Computed values

formula & system & method & remark & result \\
\hline
melt-quenched amorphous Si–P–K–O (17.5 at.% Si, 10.5 at.% P, 7 at.% K and 64.9 at.% O) & - & r2SCAN+rVV10 & a learned potential made the glass & harmonic heat capacity (500 K) 0.931 J/(g K); harmonic heat capacity (600 K) 0.988 J/(g K) \\
melt-quenched amorphous Ta–Nb–Bi–O (16.7 at.% Ta, 8.9 at.% Nb, 4.2 at.% Bi and 70.2 at.% O) & - & r2SCAN+rVV10 & a learned potential made the glass & density 6.69 g/cm³ \\
melt-quenched amorphous In2O3 & Mo substitutional on In, mean over sites & hybrid DFT (HSE06) & this method failed its lab check; a learned potential made the glass & transition level above valence band (+3/+2) 1.87 eV; transition level below conduction band (+3/+2) 0.25 eV \\
melt-quenched amorphous Hf–Nb–Sc–Zr–O (20.2 at.% Hf, 7.5 at.% Nb, 3.3 at.% Sc, 1.6 at.% Zr and 67.4 at.% O) & - & r2SCAN+rVV10 & a learned potential made the glass & density 7.48 g/cm³ \\
melt-quenched amorphous GeSiTeSe (atomic ratio Ge:Si:Te:Se = 50:14:15:21) & - & r2SCAN+rVV10 & a learned potential made the glass & harmonic heat capacity (500 K) 0.319 J/(g K); harmonic heat capacity (600 K) 0.322 J/(g K) \\
amorphous W61Si17Zr13Ti9 & - & DFT (r2SCAN) & a learned potential made the glass & harmonic heat capacity (100 K) 0.116 J/(g K); harmonic heat capacity (150 K) 0.145 J/(g K); harmonic heat capacity (200 K) 0.160 J/(g K); harmonic heat capacity (250 K) 0.169 J/(g K); harmonic heat capacity (300 K) 0.174 J/(g K); harmonic heat capacity (400 K) 0.179 J/(g K) \\
melt-quenched amorphous Si–O–Na (25.9 at.% Si, 59.2 at.% O and 14.9 at.% Na) & - & r2SCAN+rVV10 & a learned potential made the glass & electronic dielectric constant 2.19; static dielectric constant 5.70 \\
melt-quenched amorphous Si–Al–Ca–O (20.7 at.% Si, 13.1 at.% Al, 2.5 at.% Ca and 63.6 at.% O) & - & DFT (r2SCAN) & a learned potential made the glass & static dielectric constant 5.605 \\